Calculations on GaPtIrMn (I-4m2) with DFT-r2SCAN yield an electrons per atom (filled shells, Ga 4s) of 1.2, a band centre from the Fermi level (filled shells, Ga 4s) of -7.91 eV, an electrons per atom (filled shells, Ga 4p) of 2.4 and a band centre from the Fermi level (filled shells, Ga 4p) of -4.73 eV.
Calculations on C12H8Br2N2O2Os (Pc) with r2SCAN+rVV10 yield an electrons per atom (filled shells, C 2p) of 2.5, a band centre from the valence band top (filled shells, C 2p) of -5.56 eV, an electrons per atom (filled shells, O 2p) of 4.4, a band centre from the valence band top (filled shells, O 2p) of -6.39 eV, an electrons per atom (filled shells, Br 4p) of 5.5 and a band centre from the valence band top (filled shells, Br 4p) of -1.68 eV.
Calculations on NbSiSb (P4/nmm) with DFT-r2SCAN yield an electrons per atom (filled shells, Nb 4d) of 4.6, a band centre from the Fermi level (filled shells, Nb 4d) of -2.82 eV, an electrons per atom (filled shells, Si 3p) of 2.7, a band centre from the Fermi level (filled shells, Si 3p) of -4.18 eV, an electrons per atom (filled shells, Sb 5s) of 1.5 and a band centre from the Fermi level (filled shells, Sb 5s) of -10.06 eV.
With DFT-r2SCAN, we obtain for Al<sub>5</sub>IrNiLa (Imm2) an electrons per atom (filled shells, Ir 5d) of 8.2, a band centre from the Fermi level (filled shells, Ir 5d) of -3.34 eV, an electrons per atom (filled shells, Al 3p) of 2.1 and a band centre from the Fermi level (filled shells, Al 3p) of -3.50 eV.
With DFT-r2SCAN, we obtain for MgNiSi2 (Cmcm) an electrons per atom (filled shells, Ni 3d) of 8.9, a band centre from the Fermi level (filled shells, Ni 3d) of -3.47 eV, an electrons per atom (filled shells, Si 3p) of 3.2 and a band centre from the Fermi level (filled shells, Si 3p) of -4.88 eV.
Calculations on ordered Sc<sub>2</sub>Te<sub>0.5</sub>Se<sub>0.5</sub> (P2<sub>1</sub>/m) with DFT-r2SCAN yield an electrons per atom (filled shells, Sc 3d) of 2.0, a band centre from the Fermi level (filled shells, Sc 3d) of -1.59 eV, an electrons per atom (filled shells, Te 5s) of 1.7, a band centre from the Fermi level (filled shells, Te 5s) of -12.94 eV, an electrons per atom (filled shells, Te 5p) of 4.6 and a band centre from the Fermi level (filled shells, Te 5p) of -4.66 eV.
With DFT-r2SCAN, we obtain for B27 TiSi an electrons per atom (filled shells, Ti 3d) of 3.1, a band centre from the Fermi level (filled shells, Ti 3d) of -2.01 eV, an electrons per atom (filled shells, Si 3p) of 3.0 and a band centre from the Fermi level (filled shells, Si 3p) of -4.00 eV.
Calculations on AlAcLi<sub>2</sub>O<sub>4</sub> (I-42m) with DFT-r2SCAN yield an electrons per atom (filled shells, Al 3p) of 0.7, a band centre from the valence band top (filled shells, Al 3p) of -2.59 eV, an electrons per atom (filled shells, Ac 6d) of 1.2, a band centre from the valence band top (filled shells, Ac 6d) of -2.19 eV, an electrons per atom (filled shells, Ac 5f) of 0.5 and a band centre from the valence band top (filled shells, Ac 5f) of -1.77 eV.
Calculations on MoScBiO<sub>6</sub> (P-31c) with DFT-r2SCAN yield an electrons per atom (filled shells, Mo 4d) of 3.3, a band centre from the valence band top (filled shells, Mo 4d) of -5.37 eV, an electrons per atom (filled shells, O 2p) of 4.9 and a band centre from the valence band top (filled shells, O 2p) of -3.40 eV.
With DFT-r2SCAN, we obtain for NiCoZrSi<sub>2</sub> (I-4m2) an electrons per atom (filled shells, Si 3p) of 3.1 and a band centre from the Fermi level (filled shells, Si 3p) of -4.15 eV.
With DFT-r2SCAN, we obtain for PtKRbC<sub>2</sub> (P3m1) an electrons per atom (filled shells, C 2p) of 3.3 and a band centre from the valence band top (filled shells, C 2p) of -3.86 eV.
With r2SCAN+U, we obtain for UCrYO<sub>6</sub> (P-31c) an electrons per atom (filled shells, Y 4d) of 1.0, a band centre from the valence band top (filled shells, Y 4d) of -3.45 eV, an electrons per atom (filled shells, Cr 3d) of 4.1, a band centre from the valence band top (filled shells, Cr 3d) of -2.08 eV, an electrons per atom (filled shells, U 6d) of 1.7 and a band centre from the valence band top (filled shells, U 6d) of -4.21 eV.